First-principles data

clean (110) facet of W, reaction CHO2* → CHO* + O* at a full inhibitor layer of HCOOH (bound by HCOOH → CHO2* + ½ H2; 7.4 per nm²), surface cell area 1.48 nm² by r2SCAN+rVV10 -> C-O distance at the transition state (a bond that the reaction breaks) 1.98 Å, lower bound on the transition state's imaginary frequency 268 cm-1